Calculated properties

Task: estimate the r2SCAN result for monoclinic SnAu2RhBa8 (space group P2/m).
Answer: average Ba Bader charge 0.94 e, average Rh Bader charge -1.98 e, average Au Bader charge -1.72 e and average Sn Bader charge -2.13 e

Task: estimate the r2SCAN+rVV10 result for BiInSeS2 (space group P21/m).
Answer: average Bi Bader charge 1.30 e, average In Bader charge 1.32 e, average Se Bader charge -0.78 e and average S Bader charge -0.92 e

Q: What does r2SCAN give for hexagonal Li10N3Br (space group P-6m2)?
A: The average Li Bader charge is 0.86 e, the average N Bader charge is -2.51 e and the average Br Bader charge is -1.02 e.

Q: What does r2SCAN+U give for monoclinic MnFe3P4O16 (space group Pc)?
A: The average Mn Bader charge is 1.94 e, the average Fe Bader charge is 2.03 e, the average P Bader charge is 3.88 e and the average O Bader charge is -1.47 e.

Q: What does r2SCAN give for rhombohedral W3Lu2Ba6O18 (space group R-3m)?
A: The average Ba Bader charge is 1.61 e, the average Lu Bader charge is 2.18 e, the average W Bader charge is 3.11 e and the average O Bader charge is -1.30 e.

Task: estimate the r2SCAN+rVV10 result for monoclinic PaCeK2Se4 (space group P2/m).
Answer: average K Bader charge 0.79 e, average Ce Bader charge 1.75 e, average Pa Bader charge 1.95 e and average Se Bader charge -1.32 e

Q: What does r2SCAN give for rhombohedral Y8AsP3Se4 (space group R-3m)?
A: The average Y Bader charge is 1.78 e, the average As Bader charge is -1.97 e, the average P Bader charge is -2.07 e and the average Se Bader charge is -1.52 e.

Task: estimate the r2SCAN result for orthorhombic MgBa6Si2 (space group Immm).
Answer: average Ba Bader charge 0.83 e, average Mg Bader charge -1.51 e and average Si Bader charge -1.64 e

Q: What does r2SCAN give for orthorhombic Al2VTi3 (space group Cmmm)?
A: The average Ti Bader charge is 0.79 e, the average V Bader charge is -0.46 e and the average Al Bader charge is -0.95 e.

Task: estimate the r2SCAN+rVV10 result for K2ZnCl4 (space group Pnma).
Answer: average K Bader charge 0.88 e, average Zn Bader charge 1.15 e and average Cl Bader charge -0.73 e

Task: estimate the r2SCAN+rVV10 result for trigonal MgTlKBr6 (space group P-31c).
Answer: average K Bader charge 0.86 e, average Tl Bader charge 1.18 e, average Mg Bader charge 1.71 e and average Br Bader charge -0.62 e

Task: estimate the r2SCAN+rVV10 result for monoclinic AgPSe3 (space group P2_1/c).
Answer: average Ag Bader charge 0.44 e, average P Bader charge 0.39 e and average Se Bader charge -0.28 e

Task: estimate the r2SCAN result for Ni4Ga3Al (space group R3).
Answer: average Ni Bader charge -0.67 e, average Ga Bader charge 0.27 e and average Al Bader charge 1.87 e

Q: What does r2SCAN give for trigonal Zr2ScBa3O9 (space group P-3m1)?
A: The average Ba Bader charge is 1.58 e, the average Sc Bader charge is 2.10 e, the average Zr Bader charge is 2.63 e and the average O Bader charge is -1.35 e.

Q: What does r2SCAN give for monoclinic SrAuSe2O6 (space group C2/c)?
A: The average Sr Bader charge is 1.71 e, the average Au Bader charge is 0.89 e, the average Se Bader charge is 2.03 e and the average O Bader charge is -1.11 e.

Q: What does r2SCAN give for hexagonal InHf4C2Te (space group P-6m2)?
A: The average Hf Bader charge is 1.68 e, the average In Bader charge is -0.95 e, the average C Bader charge is -2.30 e and the average Te Bader charge is -1.15 e.

Q: What does r2SCAN+rVV10 give for monoclinic PaCu2Cs2Se4 (space group C2/m)?
A: The average Cs Bader charge is 0.77 e, the average Cu Bader charge is 0.36 e, the average Pa Bader charge is 2.05 e and the average Se Bader charge is -1.08 e.

Q: What does r2SCAN give for Li4DyEr3S8 (space group R-3m)?
A: The average Li Bader charge is 0.91 e, the average Dy Bader charge is 1.95 e, the average Er Bader charge is 1.96 e and the average S Bader charge is -1.43 e.

Q: What does r2SCAN give for tetragonal Al2RuNi (space group P4/mmm)?
A: The average Ni Bader charge is -1.32 e, the average Ru Bader charge is -2.73 e and the average Al Bader charge is 2.03 e.

Task: estimate the r2SCAN result for tetragonal Nb4TaSr2O9 (space group P4/mmm).
Answer: average Sr Bader charge 1.66 e, average Ta Bader charge 2.84 e, average Nb Bader charge 1.50 e and average O Bader charge -1.35 e

Q: What does r2SCAN give for monoclinic Ga2YBa3O8 (space group C2/m)?
A: The average Ba Bader charge is 1.59 e, the average Y Bader charge is 2.22 e, the average Ga Bader charge is 1.86 e and the average O Bader charge is -1.34 e.

Task: estimate the r2SCAN result for ScCr4Al8 (space group I4/mmm).
Answer: average Sc Bader charge 1.54 e, average Cr Bader charge -0.64 e and average Al Bader charge 0.13 e

Q: What does r2SCAN give for monoclinic AuNiTa (space group C2/m)?
A: The average Ta Bader charge is 1.29 e, the average Ni Bader charge is -0.50 e and the average Au Bader charge is -0.79 e.

Q: What does r2SCAN give for monoclinic PtCa3Ge3 (space group C2/m)?
A: The average Ca Bader charge is 1.37 e, the average Pt Bader charge is -1.37 e and the average Ge Bader charge is -0.91 e.

Task: estimate the r2SCAN result for tetragonal In5RhPa (space group P4/mmm).
Answer: average Pa Bader charge 1.30 e, average Rh Bader charge -0.98 e and average In Bader charge -0.06 e

Task: estimate the r2SCAN result for tetragonal ZrScSb (space group I4/mmm).
Answer: average Sc Bader charge 1.43 e, average Zr Bader charge 0.53 e and average Sb Bader charge -1.96 e

Task: estimate the r2SCAN result for orthorhombic ReEuO4 (space group Cmcm).
Answer: average Eu Bader charge 1.93 e, average Re Bader charge 2.75 e and average O Bader charge -1.17 e

Q: What does r2SCAN give for Ti2WZn (space group Fm-3m)?
A: The average Ti Bader charge is 1.21 e, the average W Bader charge is -1.66 e and the average Zn Bader charge is -0.76 e.

Q: What does r2SCAN give for Sr2YbNbO6 (space group P21/c)?
A: The average Sr Bader charge is 1.62 e, the average Yb Bader charge is 2.13 e, the average Nb Bader charge is 2.86 e and the average O Bader charge is -1.37 e.

Q: What does r2SCAN+rVV10 give for monoclinic Re2CdHgO8 (space group C2/m)?
A: The average Hg Bader charge is 0.05 e, the average Cd Bader charge is 1.54 e, the average Re Bader charge is 2.95 e and the average O Bader charge is -0.94 e.

Task: estimate the r2SCAN result for orthorhombic Tl2KF3 (space group Immm).
Answer: average K Bader charge 0.88 e, average Tl Bader charge 0.82 e and average F Bader charge -0.84 e

Task: estimate the r2SCAN result for monoclinic dibarium trisilicate (space group P2_1).
Answer: average Ba Bader charge 1.67 e, average Si Bader charge 3.32 e and average O Bader charge -1.66 e